{"formula": "V₂ReS₆", "sg": "Cm, no. 8", "case": "+1.5% uniaxial strain along [010], other dimensions held", "xc": "rVV10", "N(E) within ~0.2 eV of EF [states/eV per atom]": 0.471, "strain energy Es [meV per atom]": 2.272, "stress along the uniaxial loading direction (positive for tension) [GPa]": 2.765}
{"formula": "ordered Hf₀.₅Zr₀.₅Fe₂", "sg": "P3̄m1, no. 164", "xc": "r2SCAN", "mean atomic volume [Å³ per atom]": 14.8}